amorphous SiO2 with 4.1 OH per nm², band of the symmetric C-H stretch of CH3 bonded to O (3 modes per cell) at the reacting site after the step O-H* + Si(nPr)(OMe)3 → O-Si(OMe)3* + C3H8, 1.5 nm² cell by rev-vdW-DF2 (remark: not checked against measurements; one small patch, and a learned potential made the glass; the product may have lower forms) → surface-normal component of the infrared intensity per cell 16 km/mol